Calculated properties

LAK ΔSCF on r2SCAN geometries predicts that a Mo atom (bonded to 1 O at 2.19 Å, 9 Mo at 2.61 to 3.12 Å and 1 Y at 3.46 Å; bonded to the added Y; in the electrode's outer plane) at Y on Al's site (2.4 Å into the amorphous Al2O3 from the electrode's outer plane) in a stack of amorphous Al2O3 between Mo(110) electrodes with 6.2 more O per nm² (remark: atoms' shifts narrowly missed their lab check; one small model of the interface; the stack has a lower, rebuilt form) has a Mo 3d core-level shift relative to the same atom in the defect-free structure of -0.10 eV.

PBEsol ΔSCF on HSE06+D3(BJ) geometries predicts that a Mo atom (bonded to 5 S at 2.37 to 2.39 Å; 2.4 Å from the defect's centre; 2.9 Å into the monolayer MoS2 from the other interface) at an S vacancy (charge -2; spin moment 2 μB; 1.6 Å into the monolayer MoS2 from the interface) in a stack of amorphous Al2O3 on single-layer MoS2 (remark: atoms' shifts narrowly missed their lab check; one small model of the interface; the mean of any spin-split line) has a Mo 3d core-level binding energy shift, referenced to the mean line inside monolayer MoS2 without the defect of -1.52 eV.